DFT results

gaseous TeCl(NCO), name: chloro(isocyanato)tellurium by CCSD(T)//ωB97X-D3(BJ) (remark: not checked against measurements) => ionisation energy (vertical) 8.78 eV, adiabatic ionization energy (AIE) 8.68 eV, vertical electron affinity EA_v 0.85 eV, adiabatic electron affinity EA_ad 2.63 eV, negative-ion vertical detachment energy 3.89 eV
gaseous InH(OH), name: hydrido(hydroxo)indium by ωB97M-V//ωB97X-D3(BJ) (remark: not checked against measurements) => ionisation energy (vertical) 8.08 eV, adiabatic ionization energy (AIE) 7.08 eV, vertical electron affinity EA_v 1.31 eV, adiabatic electron affinity EA_ad 1.73 eV, negative-ion vertical detachment energy 2.13 eV
gaseous TaFCl3, name: trichlorofluorotantalum by CCSD(T)//ωB97X-D3(BJ) (remark: not checked against measurements) => ionisation energy (vertical) 7.83 eV, adiabatic ionization energy (AIE) 7.22 eV, vertical electron affinity EA_v 1.18 eV, adiabatic electron affinity EA_ad 2.05 eV, negative-ion vertical detachment energy 2.90 eV
gaseous MnBr2, name: manganese dibromide by r2SCAN-D4//ωB97X-D3(BJ) (remark: not checked against measurements) => ionisation energy (vertical) 9.71 eV, adiabatic ionization energy (AIE) 10.06 eV, vertical electron affinity EA_v 1.39 eV, adiabatic electron affinity EA_ad 1.40 eV, negative-ion vertical detachment energy 1.45 eV
gaseous Pd(allyl)(OH), name: (allyl)(hydroxo)palladium by ωB97M-V//ωB97X-D3(BJ) (remark: not checked against measurements) => ionisation energy (vertical) 8.43 eV, adiabatic ionization energy (AIE) 8.23 eV, vertical electron affinity EA_v 0.46 eV, adiabatic electron affinity EA_ad 1.04 eV, negative-ion vertical detachment energy 1.39 eV
gaseous GeF2I2, name: difluorodiiodogermane by B2GP-PLYP-D3(BJ)//ωB97X-D3(BJ) => ionisation energy (vertical) 10.11 eV
gaseous MoCl3(PMe3)2, name: trichlorobis(trimethylphosphine)molybdenum by PBE0-D3(BJ)//ωB97X-D3(BJ) (remark: not checked against measurements) => ionisation energy (vertical) 6.74 eV, adiabatic ionization energy (AIE) 5.92 eV, vertical electron affinity EA_v 1.19 eV, adiabatic electron affinity EA_ad 1.63 eV, negative-ion vertical detachment energy 2.01 eV
gaseous HfOF, name: fluorooxohafnium by ωB97M-V//ωB97X-D3(BJ) (remark: not checked against measurements) => ionisation energy (vertical) 7.87 eV, adiabatic ionization energy (AIE) 7.75 eV, vertical electron affinity EA_v 1.89 eV, adiabatic electron affinity EA_ad 1.91 eV, negative-ion vertical detachment energy 2.00 eV
gaseous ZnCl2(NHMe2), name: dichloro(dimethylamine)zinc by B2GP-PLYP-D3(BJ)//ωB97X-D3(BJ) (remark: not checked against measurements; an electronic state is unsure) => ionisation energy (vertical) 10.43 eV
gaseous SF3Cl, name: chlorotrifluorosulfur by PBE0-D3(BJ)//ωB97X-D3(BJ) (remark: not checked against measurements) => ionisation energy (vertical) 11.98 eV, adiabatic IE to a weakly bound cationic complex of fragments 10.44 eV, vertical electron affinity EA_v 0.58 eV, negative-ion vertical detachment energy 4.30 eV
gaseous GaMe2(iPr), name: isopropyldimethylgallium by r2SCAN-D4//ωB97X-D3(BJ) (remark: this method's mean absolute error is over its lab check's limit) => ionisation energy (vertical) 8.35 eV
gaseous BCl3(OH2), name: aquatrichloroboron by r2SCAN-D4//ωB97X-D3(BJ) (remark: not checked against measurements) => ionisation energy (vertical) 10.16 eV, adiabatic ionization energy (AIE) 9.98 eV, adiabatic electron affinity (AEA) with the anion as a loose complex of fragments 1.01 eV, vertical detachment energy of the anion (weakly bound fragments) 5.10 eV
gaseous HfF(OH)2, name: fluorodihydroxohafnium by r2SCAN-D4//ωB97X-D3(BJ) (remark: not checked against measurements) => ionisation energy (vertical) 7.30 eV, adiabatic ionization energy (AIE) 6.93 eV, vertical electron affinity EA_v 0.40 eV, adiabatic electron affinity EA_ad 0.55 eV, negative-ion vertical detachment energy 1.03 eV
gaseous In(O)H, name: hydridooxoindium by r2SCAN-D4//ωB97X-D3(BJ) (remark: not checked against measurements) => ionisation energy (vertical) 9.27 eV, adiabatic ionization energy (AIE) 9.02 eV, adiabatic electron affinity EA_ad 1.04 eV, negative-ion vertical detachment energy 1.90 eV
gaseous CuF, name: copper monofluoride by B2GP-PLYP-D3(BJ)//ωB97X-D3(BJ) (remark: the double hybrid and the other functionals disagree) => ionisation energy (vertical) 11.10 eV
gaseous AlCl2(Me-amd), name: dichloro(N,N'-dimethylacetamidinato)aluminium by ωB97M-V//ωB97X-D3(BJ) (remark: not checked against measurements) => ionisation energy (vertical) 8.68 eV, adiabatic ionization energy (AIE) 8.33 eV
gaseous Si(nPr)Cl, name: chloro(propyl)silicon by ωB97M-V//ωB97X-D3(BJ) (remark: not checked against measurements) => ionisation energy (vertical) 8.63 eV, adiabatic ionization energy (AIE) 8.18 eV, vertical electron affinity EA_v 0.53 eV, negative-ion vertical detachment energy 0.97 eV
gaseous NbOBr3, name: tribromooxoniobium by CCSD(T)//ωB97X-D3(BJ) (remark: not checked against measurements) => ionisation energy (vertical) 10.94 eV, adiabatic ionization energy (AIE) 10.75 eV, vertical electron affinity EA_v 1.81 eV, adiabatic electron affinity EA_ad 2.37 eV, negative-ion vertical detachment energy 2.67 eV
gaseous HiPr-amd, name: N,N'-diisopropylacetamidine by PBE0-D3(BJ)//ωB97X-D3(BJ) => ionisation energy (vertical) 7.78 eV, adiabatic ionization energy (AIE) 7.43 eV
gaseous Co(OH), name: hydroxocobalt by r2SCAN-D4//ωB97X-D3(BJ) (remark: not checked against measurements; not a one-electron transition, so may not be a spectrum's first strong band) => ionisation energy (vertical) 8.12 eV
gaseous SiMe2(OMe)2, name: dimethoxydimethylsilane by r2SCAN-D4//ωB97X-D3(BJ) (remark: not checked against measurements) => ionisation energy (vertical) 9.31 eV, adiabatic ionization energy (AIE) 8.91 eV
gaseous Rh(O2CH), name: (formato)rhodium by ωB97M-V//ωB97X-D3(BJ) (remark: not checked against measurements) => ionisation energy (vertical) 8.93 eV, adiabatic ionization energy (AIE) 8.37 eV, vertical electron affinity EA_v 0.79 eV
gaseous AlMe2(dmae), name: (2-dimethylaminoethoxo)dimethylaluminium by B2GP-PLYP-D3(BJ)//ωB97X-D3(BJ) (remark: not checked against measurements) => ionisation energy (vertical) 8.56 eV, adiabatic ionization energy (AIE) 7.94 eV
gaseous SnF3I, name: trifluoroiodotin by PBE0-D3(BJ)//ωB97X-D3(BJ) (remark: not checked against measurements) => ionisation energy (vertical) 11.10 eV, adiabatic ionization energy (AIE) 10.60 eV, adiabatic electron affinity EA_ad 2.70 eV